Al5WTi6 (010) surface (space group Cmmm), d_slab = 12.3 Å | vdW-DF2 (remark: doubtful: it includes the strain energy of another functional's geometry) | E_surf: 1.48 J m⁻²